Calculated properties

Crystal & Space group & Case & Method & Remark & Near-Fermi-level density of states (DOS, window half-width ≈ 0.2 eV) [states/eV per atom] \\
\hline
InZrSeS(11-20) slab & R3m, rhombohedral & film 5.4 angstroms in thickness & r²SCAN & - & 0.264 \\
Al$_{2}$La$_{8}$Ge(010) slab & C2/m, monoclinic & film 7.8 angstroms in thickness & HSEsol & - & 0.867 \\
MoV$_{2}$S$_{6}$ & C2/m, monoclinic & - & HSE06+D3(BJ) & - & 0.231 \\
Al$_{3}$CuMg$_{3}$Ge$_{2}$(10-10) slab & P-62m, hexagonal & film 17.4 angstroms in thickness & r2SCAN+D3(BJ) & - & 0.217 \\
WTa$_{2}$O$_{6}$(001) slab & P4$_{2}$/mnm, tetragonal & film 4.2 angstroms in thickness & PBEsol & - & 0.683 \\
Y3Rh2Sn & - & (101) film, about 10 Å thick (on the ordered crystal's own axes), with Co for the outermost Rh & HSEsol & - & 0.373 \\
Al$_{6}$Cu$_{3}$Sr$_{2}$(10-10) slab & P-62m, hexagonal & film 6.7 angstroms in thickness & HSE06 & doubtful & 0.271 \\
Ag9Cu & P4/m & (110) surface, 18.0 Å film & r2SCAN+D3(BJ)-ATM+SOC & doubtful & 0.268 \\
Sc4Ni5Zn & P4/mmm & (110) surface, 4.4 Å film & HSE06 & doubtful & 0.544 \\
RhLaGe(11-20) slab & P6$_{3}$/mmc, hexagonal & film 6.4 angstroms in thickness & HSE06 & - & 0.801 \\
Ag$_{4}$Au$_{4}$Pd(001) slab & I4/mmm, tetragonal & film 8.0 angstroms in thickness & HSE06 & doubtful: the k-mesh, or the interpolation on it, may be too coarse & 0.243 \\
ZnSr$_{2}$GeN(010) slab & P2$_{1}$/m, monoclinic & film 9.4 angstroms in thickness & r²SCAN & - & 0.700 \\